Simulation summary

[r2SCAN+rVV10] zinc-blende InP, Ru(In) center: nearest-neighbour Ru–P distance, charge state +1 = 2.29 Å, Ru displacement from the ideal lattice site, charge state +1 = 0.04 Å, nearest-neighbour Ru–P distance, charge state 0 = 2.29 Å, Ru displacement from the ideal lattice site, charge state 0 = 0.04 Å
[HSE06] Sb on In's site in free-standing monolayer InSe (remark: not checked against measurements): formation enthalpy of the neutral defect relative to solid Sb and solid In = 2.16 eV
[HSE06] V_O in an W(110)/a-SiO2/W(110) stack with 1.8 extra O atoms per nm², within the amorphous SiO2 layer, d = 3.9 Å from the electrode's outermost plane, interface 1, 2 Si neighbours, 8.8×10¹³ cm^-2 (remark: one site in one model): defect-induced gain in Bader electrons of the electrode = 0.00, shortest Si–Si interatomic distance across the vacancy = 2.38 Å
[PBEsol ΔSCF on r2SCAN+rVV10 geometries] RuO2(110) (clean surface), surface O atom (bonded to 3 Ru; 3.2 Å below the surface's top heavy atom; one of 6 alike): O 1s XPS peak position on a Fermi-referenced binding-energy scale calibrated with one measured line = 530.62 eV, ΔE_B(O 1s) relative to the substrate line = 0.78 eV
[LAK on r2SCAN geometries] amorphous In-Ga-Zn oxide (In:Ga:Zn = 2:1:1), Zn atom (bonded to 3 O; to 4 O without the defect; 2.94 Å from the defect) at interstitial H (charge -1; as a hydroxyl; nearest metals Ga at 2.4 Å, In at 2.7 Å, In at 2.9 Å, Zn at 2.9 Å and In at 3.1 Å) (remark: such values missed their lab check; a learned potential made the glass; the structure isn't a minimum in HSE06; it may ionize in a larger cell; metals trap two of the electrons, and in HSE06 such forms are almost never as stable as charge +1; includes a lasting rearrangement of the glass; the sign means little, as η is near 1): ⁶⁷Zn quadrupole coupling C_Q (eQV_zz/h) = 14.4 MHz
[rev-vdW-DF2] Si3H8 on Br-covered, Si-terminated TiSi2(111) (C54 phase, Br coverage 8.8 nm⁻²), simulation cell of 1.36 nm² in the surface plane (remark: this method missed its lab check on clean surfaces; the surface itself rearranges; the layer rearranges into a lower form than its reference; it may split as it lands; the search may have missed a lower arrangement of the layer; may include a further rebuilding of the surface; the layer is metastable): E_ads (negative if bound) = -0.32 eV
[HSE06] α-quartz SiO2 [P3221], P on Si's site next to a vacancy of O, net spin 1 μB at charge +2 and 0 μB at charge +1, in a metastable form at charge +1: generalised configuration coordinate offset ΔQ between the +2 and +1 charge states = 2.31 amu^½ Å, largest single-atom relaxation between charge states +2 and +1 = 0.31 Å
[HSE06 on r2SCAN+rVV10 geometries] monoclinic (P21/c) ZrO2 with Ga on 3.12% of the cation sites and Nb on 3.12% of the cation sites, stress-free, one quasi-random Zr30GaNbO64 cell (remark: not checked against measurements): relative energy with respect to the ferroelectric Pca2_1 phase = -61.1 meV per formula unit
[rev-vdW-DF2 with HSE06 band edges] rutile TiO2, Co(i) center, atoms exchanged with reservoirs of the pure elements (remark: a lower state may be missing; not checked against measurements): defect formation energy E^f for a mid-gap Fermi level = -0.73 eV, favored charge state for the Fermi level at the gap center = 3 e
[r2SCAN on r2SCAN+rVV10 geometries] Si(100)-(2×1) with the dangling bond of every dimer atom saturated by one Cl, surface Si atom (bonded to 3 Si, and to C of the adsorbate; 1.9 Å below the adsorbate-free surface's top heavy atom) beside reacted InMe3 (split into C2H6ClIn (with Cl from the slab, with no bond to the surface) and CH3 (on Si)), adsorbate coverage of 0.85 per nm² (remark: other products may be lower): ground-state QTAIM charge of Si = 0.93 e, q_Bader(Si) with the core hole (hole charge included) = -0.65 e
[HSE06 (partly with r2SCAN force constants) + T-matrix] 3C-SiC, Mo(C) center, charge state +2, Mo relaxed off-center (remark: not checked against measurements; the defect's scattering is probably a little low; a weak resonance can come from the cell's size; from a small supercell, whose images affect the defect strongly): resonance frequency for phonon scattering = 3.6 THz
[PBE0-D3(BJ)] gas-phase reaction Ge2H6 + H2O → GeH3(OH) + GeH4 (remark: not checked against measurements; the barrier from the reactants' complex may be much higher): one-step enthalpic barrier at 298 K, measured from the isolated reactants = 181.1 kJ/mol, entropy change from separated reactants to the transition state of one step (298 K, 1 bar) = -125 J/(mol K)
[transition-state theory on r2SCAN+rVV10] β-Si3N4(0001) with 6.0 OH/nm² and 6.0 NH/nm², reaction O-H* + HfCp2Me2 → O-Hf(C5H5)Me2* + CpH (HfCp2Me2 = bis(cyclopentadienyl)dimethylhafnium), 1.50 nm² periodic slab, gas held at 10 Pa (remark: this method missed its lab check on sticking probabilities; the slab has a lower form; with estimated vibrations): log10 of the site-normalised net rate (s⁻¹) at 150 °C, parallel reactions not considered = -13.7, log10 of the site-normalised net rate (s⁻¹) at 250 °C, parallel reactions not considered = -11.4, log10 of the site-normalised net rate (s⁻¹) at 350 °C, parallel reactions not considered = -9.9, log10 of the site-normalised net rate (s⁻¹) at 450 °C, parallel reactions not considered = -8.7
[HSE06] B incorporated in place of trivalent Si (bonded to three Si) near the interface of the HfO2/Si(001) stack, depth 0.6 Å in the Si, upper (001) face against HfO2, interface 1 (remark: one site in one model; shallow levels aren't counted): stable defect charge at E_F − E_V = 0, with E_V that of Si = 0.00 e, stable defect charge at the n-type limit of the Si gap (E_F = E_CBM) = -1 e
[RPBE on r2SCAN+rVV10 geometries] Mg adatom on free-standing graphene with a divacancy (remark: the same calculation in r2SCAN+rVV10 missed its lab check): depth of the deepest binding site below the free-atom energy (positive if bound) = 0.47 eV, energy at the top of the pass-through barrier, relative to the atom far from the sheet = -0.15 eV, ΔE at the most stable site, relative to an adatom on the defect-free sheet = -0.52 eV, energy change from an adatom on the pristine sheet to the transition state for crossing the sheet = -0.20 eV
[HISS] m-HfO2, Ta(i) center, M_tot = 0 μ_B at q = +3, M_tot = 1 μ_B at q = +2 (remark: the spin is unsure; a lower electronic state was found; such barriers missed their lab check, and real ones can be far lower): classical e⁻ capture barrier (CCD curve crossing, q_initial = +3) = 0.75 eV, E_b (Marcus), electron capture, q = +3 = 0.60 eV
[a collision-limit estimate on r2SCAN-D4//PBE0-D3(BJ)] gas-phase reaction RhCp(CO)(OH2) → RhCp(CO) + H2O (remark: not checked against measurements; the program warned about an electronic state; a ground state's spin is unsure): log10 of the upper limit to the high-pressure-limit rate constant (s⁻¹) at 200 °C = 8.6, log10 of the upper limit to the high-pressure-limit rate constant (s⁻¹) at 300 °C = 10.0, log10 of the upper limit to the high-pressure-limit rate constant (s⁻¹) at 400 °C = 11.0
[LAK on r2SCAN geometries] In2O3 in the amorphous phase, O atom (bonded to 3 In at 2.05 to 2.09 Å) (the higher in coupling of 2 such), quenched structure 2, no defects (remark: such values missed their lab check; a learned potential made the glass): ¹⁷O quadrupole coupling C_Q (eQV_zz/h) = 5.43 MHz
[r2SCAN+rVV10] Ge(100)-(2×1) with coadsorbed OH and H (one pair per dimer, all OH along one edge of the dimer row), band of the umbrella of CH3 bonded to C (mixed with the wag of CH2 bonded to C and N; 3 modes per cell) at the reacting site after the step O-H* + Hf(NEtMe)4 → O-Hf(NEtMe)3* + HNEtMe, lateral cell size 1.3 nm² (remark: the product may have lower forms): minimum harmonic wavenumber among the band's modes = 1377 cm⁻¹, upper end of the band's harmonic frequency range = 1397 cm⁻¹, ω_harm for an E-field along the surface normal = 1394 cm⁻¹, harmonic vibrational wavenumber for polarisation in the surface plane = 1385 cm⁻¹
[transition-state theory on HSE06-D3(BJ)//r2SCAN+rVV10] hydroxylated monoclinic ZrO2(-111), with 4.5 bridging OH per nm², reaction butanal → C4H7O* + H* (as an enolate), 1.33 nm² cell, gas at 10 Pa (remark: r2SCAN+rVV10 missed its lab check on sticking probabilities; includes a rearrangement of the surface; with estimated vibrations): base-10 logarithm of the unimolecular rate constant from the adsorbed state in s⁻¹ at 250 °C = 7.4
[ωB97M-V//ωB97X-D3(BJ)] unimolecular decomposition SiHF2I⁻ → I + SiHF2⁻ in vacuum (remark: not checked against measurements): energy of dissociation at 0 K = 1.97 eV
[optB88-vdW//rev-vdW-DF2] reaction Al(CH3CH(CH2)CH3)(N(CH3)2)* → Al(CH3CH(CH2)CH3)* + N(CH3)2* on Al-terminated Al3Ta(110) (remark: this method puts whole depositions too far uphill): reaction energy with each species adsorbed separately = 0.54 eV
[r2SCAN+rVV10] rutile TiO2 with 1 Ta for Ti and 1 N for O in 16 formula units, lowest arrangement found, stress-free, space group Cm, the ideal rutile cell's axes a ≤ b (remark: not checked against measurements): unit cell parameter a = 4.599 Å, length of lattice vector b = 4.599 Å, unit-cell edge length c = 2.964 Å, unit-cell volume per formula unit (V/Z) = 31.34 Å3, largest deviation of α, β or γ from 90° = 0.1 °
[rev-vdW-DF2] solid In(py)Br3, molecular crystal, space group 61 (Pbca), unit cell of 8 formula units (remark: this method missed its lab check on differences between like compounds; the crystal's structure is less sure, from a coarse mesh): change in zero-point vibrational energy (ZPVE) upon sublimation = -1.7 kJ/mol
[detailed balance with unit sticking on RPBE//rev-vdW-DF2] Al(CH3)ClF adsorbate on the Al/Rh-terminated RhAl(110) facet (remark: the same calculation in rev-vdW-DF2 missed its lab check on binding energies; some starts fell apart, so it may be short-lived): log10 k_des(200 °C) in s⁻¹ = 7.9, log10 k_des(300 °C) in s⁻¹ = 9.5, log10 k_des(400 °C) in s⁻¹ = 10.7
[r2SCAN+rVV10] Cu single atom + 2 V_S (adjacent, both top layer) in free-standing 1H-MoS2 monolayer, at the transition state for crossing the sheet: sheet deformation energy = 4.36 eV
[r2SCAN+rVV10 on rev-vdW-DF2 geometries] Ca single atom + V_S(top) + V_S(bottom), same column, in free-standing 1H-TaS2 monolayer (remark: this method missed its lab check; noisy, as this method makes the sheet falsely magnetic; a lower state that displaces an atom of the sheet isn't counted): depth of the deepest binding site below the free-atom energy (positive if bound) = 4.85 eV, ΔE at the most stable site, relative to an adatom on the defect-free sheet = 0.14 eV
[r2SCAN with a full core hole] a-InGaZnO (In:Ga:Zn = 4:1:1), O atom (neighbours In at 2.09 Å (which has 5 O), In at 2.18 Å (5 O), In at 2.27 Å (5 O), In at 2.41 Å (5 O); 2.61 Å from the defect) at an O vacancy (charge 0; the missing O was bonded to 2 In and 1 Ga; nearest metals In at 1.6 Å, In at 1.8 Å, Ga at 2.8 Å, In at 3.2 Å and In at 3.9 Å), convolved with a 1 eV broadening function, energies calibrated on the observed peak of ZnO (remark: such values missed their lab check; a learned potential made the glass; includes a lasting rearrangement of the glass): oxygen K-edge XAS onset (0.25 Mb cross-section threshold) = 531.42 eV, centre of gravity of the oxygen K-edge X-ray absorption spectrum over 528–548 eV = 538.14 eV, X-ray absorption peak energy E_p (O K edge, 1st of 4 peaks) = 533.4 eV, absorption peak position E_peak at the O K edge (peak 2 of 4) = 535.3 eV, hν at O K-edge XAS peak 3 of 4 = 541.0 eV, photon energy of the 4th of 4 absorption maxima at the oxygen K edge = 545.4 eV
[r2SCAN] amorphous InGaZnO4 of low density (5.24 g/cm³), O atom (bonded to 1 In, 1 Ga and 1 Zn; 3.83 Å from the defect) at an O vacancy holding two H (charge +2; as one H on metal and a hydroxyl; the missing O was bonded to 2 In and 2 Zn; nearest metals In at 2.0 Å, In at 2.2 Å, Zn at 2.2 Å, Zn at 2.3 Å and Ga at 3.4 Å) (remark: not checked against measurements; a learned potential made the glass; without the cell's charged background, about 0.2 eV higher per unit of positive charge; with the core hole its sign may differ): initial-state ΔBE(O 1s) vs. the O mean in the defect-free film = 0.37 eV, defect-induced initial-state shift in the O 1s binding energy of the same atom = 0.07 eV
[ωB97X-D3(BJ)] gaseous InHI⁺, singlet, cation of: hydridoiodoindium: In partial atomic charge (Hirshfeld) = 0.87 e, H partial atomic charge (Hirshfeld) = 0.00 e, I partial atomic charge (Hirshfeld) = 0.13 e
[r2SCAN+rVV10] borophosphosilicate glass with three B and two P to 14 Si (modelled as Si28B6P4O75), one He atom, at one cell's bottleneck, in a ring of 7 Si, 1 B, 3 P and 11 O atoms, centred 2.42 Å from the nearest atom of the undisturbed glass, closest contact He to O 2.48 Å, at the transition state (remark: the glass is a bond-switching model): q_Bader(He) = -0.01 e, max. atomic displ. (host atoms) = 0.19 Å, glass deformation energy E_def = 0.02 eV
[r2SCAN+rVV10] bilayer of PtSSe (S-Pt-Se from the bottom) on H-MoTe2 in AbA CbA stacking, stacking listed bottom to top, anions in uppercase, layers strained to a common in-plane lattice constant (remark: not checked against measurements): relative energy with respect to AbA BaC stacking = 7.86 meV per unit cell, interlayer spacing d (between the facing atomic planes) = 3.158 Å, Δφ (electrostatic potential in vacuum, above minus below) = 337.3 mV, interlayer shear phonon frequency with the layers treated as rigid = 15.9 cm⁻¹, ω_LBM (rigid layers) = 22.7 cm⁻¹, areal density of electrons transferred from the bottom to the top layer = 12.14 ×10¹² cm⁻²